Calculated properties

DD-r2SCANH with spin-orbit coupling predicts that Mg2CdO3 [P-3m1, #164] has a theoretical band gap of 4.97 eV.